DFT results

PBEsol on HSE06 geometries predicts that Ga on Mg's site next to Sc on Mg's site in MgO in Fm-3m (charge -1, spin 1/2, about C2v symmetry, nucleus: Sc with 6 O at 2.15 to 2.32 Å, part of the defect and with the most spin) (remark: not checked against measurements; not a gapped ground state in this method; the sign means little, as η is near 1) has a scandium-45 quadrupole coupling constant (QCC) of -2.10 MHz. PBEsol on HSE06 geometries gives Sc on Al's site next to a vacancy of N in wurtzite AlN in P63mc (charge -1, spin 1, about Cs symmetry, nucleus: Sc with 3 N at 2.11 to 2.16 Å, part of the defect and with the most spin) (remark: not checked against measurements) a scandium-45 quadrupole coupling constant (QCC) of 11.6 MHz.